Computed values

LDA gives Y4SnPTe2 in Imma (C2/m order with 46% unlike pairs) (remark: doubtful: it includes the strain energy of another functional's geometry) an energy relative to the P2/m order with 46% unlike pairs of 0.322 meV/atom.
r²SCAN gives Sc4PAsBi2 in #74 (C2/m-ordered, unlike-pair fraction 46%) an energy relative to the P2/m order with 46% unlike pairs of 4.718 meV/atom.
GAM predicts that Sr2HfZrP4 in #65 (P2/m-ordered, unlike-pair fraction 62%) (remark: doubtful: it includes the strain energy of another functional's geometry) has an energy relative to the P2/m order with 46% unlike pairs of 349.1 meV/atom.
OFR2 gives Sr4As2ClBr in #74 (remark: doubtful: it includes the strain energy of another functional's geometry) an energy relative to the P2/m order with 46% unlike pairs of 37.87 meV/atom.
r²SCAN gives Sr2LuInTe4 in Imma (C2/m order with 46% unlike pairs) an energy relative to the P2/m order with 46% unlike pairs of 4.016 meV/atom.
r²SCAN gives Na2TlInBr4 in #10 (P2/m-ordered, unlike-pair fraction 62%) (remark: doubtful: it includes the strain energy of another functional's geometry) an energy relative to the P2/m order with 46% unlike pairs of 42.05 meV/atom.